DFT results

Q: What does r2SCAN give for Ru3Ir7 in C2/m?
A: The real part of the relative permittivity at 633 nm is -24 and the imaginary part of the relative permittivity at 633 nm is 42.